DFT-PBEsol gives AlSb [I-4m2] a calculated energy band gap of 0.00 eV. Experiment gives AlSb (F-43m) a band gap of 1.62 eV (300 K).
DFT-PBE gives the (11-20) surface of CoMn [P-6m2] (d_slab = 7.3 Å) (remark: doubtful) a DOS near EF (about ±0.2 eV) of 2.045 states/eV per atom.